NbGaSi (Cmcm), (101) surface by r2SCAN -> γ_surf 1.81 J/m^2
(212)-oriented Cu16Ge7S32SiZn8 surface (P-42m, #111) by r2SCAN (remark: may be polar) -> γ_surf 0.62 J/m^2
(10-11)-oriented Al2C2NbTi3 surface (P3m1, #156) by r2SCAN -> γ_surf 2.32 J/m^2
(011)-oriented F5TeTl surface (Pnma, #62) by r2SCAN+rVV10 -> γ_surf 0.28 J/m^2
(100)-oriented Hf5N2 surface (C2/c, #15) by LDA -> γ_surf 2.51 J/m^2
Ti4NbIn3 (I4/mmm), (101) surface by r2SCAN -> γ_surf 1.83 J/m^2
(100)-oriented C2CoTh surface (Amm2, #38), NSP calculation by r2SCAN -> γ_surf 2.06 J/m^2
MgCu4In (F-43m), (211) surface by PBEsol -> γ_surf 1.48 J/m^2
(201)-oriented Cr2Si6V surface (C222, #21) by r2SCAN -> γ_surf 1.90 J/m^2
(110)-oriented Ca2MnO7Si2 surface (P-42_1m, #113) by r2SCAN -> γ_surf 1.11 J/m^2
(0001)-oriented O25P6Sr10 surface (P-6, #174) by r2SCAN (remark: may be polar) -> γ_surf 0.71 J/m^2
(110)-oriented CdHgMg2S4 surface (I-42m, #121) by r2SCAN -> γ_surf 0.51 J/m^2
(110)-oriented BiNd2 surface (I4/mmm, #139) by r2SCAN+rVV10 -> γ_surf 1.01 J/m^2
(213)-oriented Be3Ru surface (I4/mmm, #139) by r2SCAN -> γ_surf 2.51 J/m^2
ZrFe6Ge6 (P6/mmm), (10-11) surface by r2SCAN -> γ_surf 1.45 J/m^2
(110)-oriented As8O32PbSr3Zr4 surface (C2, #5) by PBEsol (remark: perhaps lowered by a distortion) -> γ_surf 0.67 J/m^2
(100)-oriented Hf3O8Sr2 surface (C2/m, #12) by r2SCAN+rVV10 -> γ_surf 0.97 J/m^2
(30-31)-oriented AgLa3S7Si surface (P6_3, #173) by r2SCAN+rVV10 (remark: perhaps lowered by a distortion) -> γ_surf 0.86 J/m^2
(110)-oriented AlLaSi surface (I4_1md, #109) by r2SCAN -> γ_surf 1.13 J/m^2
(001)-oriented PTa3 surface (P4_2/n, #86) by r2SCAN -> γ_surf 2.69 J/m^2
(10-14)-oriented Bi4STe5 surface (R-3m, #166) by r2SCAN+rVV10 -> γ_surf 0.52 J/m^2
Fe4CoAl2 (R3m), (11-23) surface by r2SCAN -> γ_surf 2.28 J/m^2
Pd5Sn2 (Pnma), (102) surface by r2SCAN -> γ_surf 1.33 J/m^2
Ag2VO2(PO4) (C2/m), (201) surface by r2SCAN -> γ_surf 0.29 J/m^2